Q: What does CHGNet 0.3.0 (machine-learned potential) give for the (001) rutile F₂Mn surface [P4₂/mnm] (9.9 Å thick film) (remark: not the ground state)?
A: The surface energy is 0.5 J/m².

Q: What does r²SCAN give for AsPTa₂ [Imm2]?
A: The density of states within about 0.4 eV of the Fermi level is 0.173 states/eV per atom.